DFT results

| compound | space group | case | method | lowest zone-center optical phonon frequency (negative if imaginary) [cm⁻¹] |
|---|---|---|---|---|
| Cu2InGaS4 | I-4 | +3.6% shear deformation between [001] and [110] | hybrid DFT (HSE06) | 74.36 |
| Al2InGaNSb3 | Amm2 | - | PET-MAD-S 1.6 (machine-learned potential) | -216.8 |
| Ti2MoNi | P4/mmm | - | DFT (r2SCAN) | 108.4 |
| MgSc3Ru2 | P4/mmm | - | hybrid DFT (HSE06) | 87.95 |